DFT results

crystal; symmetry; case; method; remark; result
defect chalcopyrite CdAl2S4; I-4; -; r2SCANh; -; formation energy -1.19 eV per atom
double perovskite Sr2YIrO6; P21/c; -; DFT-r2SCAN; -; "largest atomic moment 0.86 μB; magnetisation 0.17 T; size of the spin polarisation at Fermi level 100 %; lead of parallel spins over the best other order 12 meV per magnetic atom"
FePdF6; P-1; -; r2SCAN+U; -; formation energy -2.02 eV per atom
Hf2Zr3N6; C2/m; compare: mixture; DFT-PBE; -; "volume in PBE 12.79 Å³ per atom; formation energy in PBE -1.608 eV per atom"
NaNi(SO4)F; C2/c; -; a test of r2SCAN+U's magnetic order (no splitting calculated); -; mean altermagnetic splitting in HSE06 0.000 eV
TmMnGe; P4/nmm; -; DFT-r2SCAN; 4f moments left out; magnetic moment 0.00 μB per atom
RhSeCl; P63mc; -; GLLB-SC; -; calculated excess of the least direct gap over the band gap in GLLB-SC 0.15 eV
KAlTiO4; P-3; gap: HSE06, wavelength: 589, thickness: 500; r2SCAN with independent particles and HSE06's gap, at long wavelengths; -; "long-wave refractive index by independent particles 1.69; long-wave birefringence by independent particles 0.012"